1. ZnNa6S4 [P63mc, no. 186]: r2SCAN (remark: signs depend on the cell's orientation) piezoelectric constant d15 6.6 pC/N, piezoelectric constant d31 4.5 pC/N, piezoelectric constant d33 -11.7 pC/N